BaGeTeO6 [P312, trigonal] by DFT-HSE06 -> calculated min. direct gap 5.25 eV
Pt3UB [P4mm, tetragonal] by DFT-r2SCAN -> ΔH_f -0.78 eV atom⁻¹
Cr2CoSe4 [C2/m, monoclinic] by DFT-r2SCAN -> net spin moment 0.00 μB/atom
WZr7N8 [Fm-3m, cubic] by r²SCAN+rVV10 -> K_0 280 GPa